Computed values

Crystal	Case	Functional	Remark	Result
amorphous SiO2 with 4.1 OH/nm²	band of the C-H stretch of CH3 bonded to C (one mode per cell) at the reacting site before the step O-H* + O-Hf(NEtMe)3* → (O)2Hf(NEtMe)2* + HNEtMe (earlier: Hf(NEtMe)4 binds at O-H and loses NEtMe as HNEtMe), supercell cross-section 1.5 nm²	r2SCAN+rVV10	not checked against measurements; one small patch, and a learned potential made the glass	I_IR per cell (E ⊥ surface) 0.1 km/mol
gas-phase reaction Sc(iPr)3 → ScH(iPr)2 + propene	-	ωB97M-V//PBE0-D3(BJ)	not checked against measurements	ΔrH(298 K) 96.6 kJ/mol; G(products) − G(reactants) at 298 K and 1 bar 50 kJ/mol; G(products) − G(reactants) at 500 K and 1 bar 15 kJ/mol; G(products) − G(reactants) at 700 K and 1 bar -20 kJ/mol
unsupported (111) nanosheet comprising 2 cationic layers of orthorhombic Pca21-ZrO2	bulk P ∥ c, clean slab	r2SCAN on r2SCAN+rVV10 geometries	not checked against measurements; includes the effect of the field from its faces' net charge	surface excess energy per unit area relative to the parent crystal, averaged over both sides 1.230 J m-2; relative energy with the bulk monoclinic (P21/c) phase set to zero 928.3 meV per cation
β-gallia	nitrogen in an interstitial position, net spin moment: 1 μB for charge 0, 0 μB for charge -1, metastable defect configuration for charge -1	DFT-r2SCAN	this method missed its lab check	(0/-) level relative to the valence band maximum 2.91 eV; (0/-) level's depth below the conduction band minimum 0.12 eV
the gas-phase reaction BF3(py) → BF3 + pyridine	py: pyridine	a collision-limit estimate on PBE0-D3(BJ)	not checked against measurements	upper-bound log10 k(p→∞) at 200 °C, with k in s⁻¹ 6.4; upper-bound log10 k(p→∞) at 300 °C, with k in s⁻¹ 8.3; upper-bound log10 k(p→∞) at 400 °C, with k in s⁻¹ 9.7
Cl_O in a-InGaZnO4 (cooling rate 3 K/ps)	parent site O, CN = 3: Zn (1.99 Å), In (2.03 Å), In (2.05 Å)	DFT-r2SCAN	a learned potential made the glass; not checked against measurements; one site in one model	ΔE_rxn of O vacancy filling (½Cl2 reference, charge 0 → +1, E_F = E_C, negative when favored) -1.95 eV; ΔE_rxn of O vacancy filling (½Cl2 reference, charge +2 → +1, E_F = E_C, negative when favored) -2.37 eV
a free-standing (001) film of 5 cation layers cut from brookite (Pbca) TiO2	indexed on a 9.2 × 5.4 × 5.1 Å cell, bare	one-shot HSE06 on r2SCAN+rVV10 orbitals and geometries	not checked against measurements; these methods wrongly put other TiO2 phases below rutile	energy with the rutile-structured bulk (P42/mnm) taken as zero 251.5 meV per cation; relative energy of the corresponding bulk phase (bulk rutile, P42/mnm, taken as zero) -42.7 meV per cation
dissociative electron attachment to gas-phase SnOCl2 yielding SnOCl⁻ + Cl	-	CCSD(T)//ωB97X-D3(BJ)	not checked against measurements	thermodynamic energy threshold E_thr at 0 K -0.47 eV